{"compound": "Ta3Ru5B2", "space_group": "P4/mbm, No. 127", "system": "temperature: 1600", "method": "PET-MAD, by classical dynamics at 300 K", "coefficient of linear thermal expansion (CLTE) at room temperature from MD simulations using a universal machine-learning potential [×10⁻⁶ K⁻¹]": 7.7}
{"compound": "Sc4C3", "space_group": "I-43d", "system": "temperature: 1600", "method": "PET-MAD, by classical dynamics at 300 K", "coefficient of linear thermal expansion (CLTE) at room temperature from MD simulations using a universal machine-learning potential [×10⁻⁶ K⁻¹]": 11.4}
{"compound": "Ca2OsAl3", "space_group": "P63/mmc, No. 194", "system": "temperature: 1500", "method": "PET-MAD, by classical dynamics at 300 K", "coefficient of linear thermal expansion (CLTE) at room temperature from MD simulations using a universal machine-learning potential [×10⁻⁶ K⁻¹]": 13.7}
{"compound": "LaCoGe", "space_group": "P4/nmm, No. 129", "system": "temperature: 1200", "method": "PET-OMat, by classical dynamics at 300 K", "coefficient of linear thermal expansion (CLTE) at room temperature from MD simulations using a universal machine-learning potential [×10⁻⁶ K⁻¹]": 10.4}
{"compound": "Hf3MoC4", "space_group": "R-3m, No. 166", "system": "temperature: 1600", "method": "PET-MAD, by classical dynamics at 300 K", "coefficient of linear thermal expansion (CLTE) at room temperature from MD simulations using a universal machine-learning potential [×10⁻⁶ K⁻¹]": 7.9}
{"compound": "Sc4TiN5", "space_group": "I4/mmm, No. 139", "system": "temperature: 1600", "method": "PET-MAD, by classical dynamics at 300 K", "coefficient of linear thermal expansion (CLTE) at room temperature from MD simulations using a universal machine-learning potential [×10⁻⁶ K⁻¹]": 10.6}
{"compound": "HfNb6Mo2", "space_group": "C2/m, No. 12", "system": "temperature: 1600", "method": "PET-MAD, by classical dynamics at 300 K", "coefficient of linear thermal expansion (CLTE) at room temperature from MD simulations using a universal machine-learning potential [×10⁻⁶ K⁻¹]": 5.5}
{"compound": "MgAuGa", "space_group": "P-62m, No. 189", "system": "temperature: 800", "method": "PET-MAD, by classical dynamics at 300 K", "coefficient of linear thermal expansion (CLTE) at room temperature from MD simulations using a universal machine-learning potential [×10⁻⁶ K⁻¹]": 21.5}
{"compound": "ZnRuO4", "space_group": "P2/c, No. 13", "system": "temperature: 1200", "method": "PET-OMat, by classical dynamics at 300 K", "coefficient of linear thermal expansion (CLTE) at room temperature from MD simulations using a universal machine-learning potential [×10⁻⁶ K⁻¹]": 13.8}
{"compound": "Mg3Pt3Zn2", "space_group": "Immm", "system": "temperature: 1600", "method": "PET-MAD, by classical dynamics at 300 K", "coefficient of linear thermal expansion (CLTE) at room temperature from MD simulations using a universal machine-learning potential [×10⁻⁶ K⁻¹]": 18.9}
{"compound": "Rh10GeAs4", "space_group": "R-3m, No. 166", "system": "temperature: 1600", "method": "PET-MAD, by classical dynamics at 300 K", "coefficient of linear thermal expansion (CLTE) at room temperature from MD simulations using a universal machine-learning potential [×10⁻⁶ K⁻¹]": 10.3}
{"compound": "HfTaN", "space_group": "P4/nmm, No. 129", "system": "temperature: 1600", "method": "PET-MAD, by classical dynamics at 300 K", "coefficient of linear thermal expansion (CLTE) at room temperature from MD simulations using a universal machine-learning potential [×10⁻⁶ K⁻¹]": 7.2}
{"compound": "SrAl2S4", "space_group": "Fddd, No. 70", "system": "temperature: 1200", "method": "PET-MAD, by classical dynamics at 300 K", "coefficient of linear thermal expansion (CLTE) at room temperature from MD simulations using a universal machine-learning potential [×10⁻⁶ K⁻¹]": 13.9}
{"compound": "Hf5CN4", "space_group": "R-3m, No. 166", "system": "temperature: 1600", "method": "PET-MAD, by classical dynamics at 300 K", "coefficient of linear thermal expansion (CLTE) at room temperature from MD simulations using a universal machine-learning potential [×10⁻⁶ K⁻¹]": 8.7}
{"compound": "SrRh2B2", "space_group": "Fddd, No. 70", "system": "temperature: 1600", "method": "PET-MAD, by classical dynamics at 300 K", "coefficient of linear thermal expansion (CLTE) at room temperature from MD simulations using a universal machine-learning potential [×10⁻⁶ K⁻¹]": 8.7}
{"compound": "Zr3GaN", "space_group": "Cmcm, No. 63", "system": "temperature: 1600", "method": "PET-MAD, by classical dynamics at 300 K", "coefficient of linear thermal expansion (CLTE) at room temperature from MD simulations using a universal machine-learning potential [×10⁻⁶ K⁻¹]": 8.9}